Computed values

Crystal; Space group; Theory; E_f [eV atom⁻¹]
cubic Laves phase ZrIr2; -; r2SCAN meta-GGA; -0.74
monoclinic MgZn2Te3; Cc; r2SCAN meta-GGA; -0.72
cubic Ag3NbSe4; P-43m; r2SCAN+rVV10; -0.44
tetragonal MnFeGa2; P4/mmm; r2SCAN meta-GGA; -0.16
monoclinic MgBe2H6; C2/c; r2SCAN+rVV10; -0.14
monoclinic Ag2B2Te3S; C2; HSE06 hybrid DFT; 0.01
rhombohedral Y4Ni3Pb4; R3; r2SCAN meta-GGA; -0.31
C12N2Br2F8; P21/c; r2SCAN+D4; -0.49
triclinic TiV5; P-1; r2SCAN meta-GGA; 0.03
monoclinic Ca2Mg(BO3)2; C2/m; r2SCAN meta-GGA; -3.05
BaCa2O3; P-3m1; r2SCAN meta-GGA; -2.98
monoclinic ordered GeTe0.75S0.25; Pc; r2SCAN+rVV10; -0.06